Q: What does phonons at Γ and the response to a field (r²SCAN) give for Al₄C₂SeS (space group I4̄)?
A: The relative permittivity ε_r (static, AMSET input) is 10.3 and the effective polar-mode energy E_po is 66 meV.